DFT results

formula	space group	case	theory	remark	result
ZnTe	F4̄3m	substitutional O impurity at the Te site (O_Te)	DD-RSH-CAM	spin-orbit coupling matters here, and is left out	transition level above valence band (0/-1) 1.96 eV; transition level below conduction band (0/-1) 0.85 eV; transition level above valence band (-1/-2) 2.36 eV; transition level below conduction band (-1/-2) 0.45 eV
alpha-AlF₃	R3̄c	substitutional B impurity at the Al site (B_Al)	DD-RSH-CAM	the host's gap may be too wide	transition level above valence band (-1/-2) 14.94 eV; transition level below conduction band (-1/-2) 0.58 eV
zircon (ZrSiO₄)	-	interstitial H atom (Hᵢ)	DD-RSH-CAM	a lower state may be missing; this method missed its lab check	transition level above valence band (+1/-1) 5.85 eV; transition level below conduction band (+1/-1) 2.13 eV
zinc-blende InP	-	interstitial B atom (Bᵢ)	G0W0 from r2SCAN + r2SCAN+rVV10 relaxation energies	a lower state may be missing; not converged with the cell's size; not checked against measurements	transition level above valence band (+1/0) 1.40 eV